Simulation summary

According to PBEsol, the band of the bend of OH bonded to Si (mixed with the Si-O stretch of OH bonded to Si; 3 modes per cell) at the reacting site after the step Al-O-H* + HfCl4 → Al-O-HfCl3* + HCl (earlier: AlMe3 monomer binds at O-H and loses Me as CH4, then H2O replaces the grafted group's Me with OH, releasing CH4 (twice)) on α-cristobalite SiO2(101) with 4.9 single silanols per nm² (1.6 nm² cell) (remark: such values missed their lab check in r2SCAN+rVV10; the product may have lower forms) has a harmonic wavenumber (intensity-weighted mean) of 882 cm-1.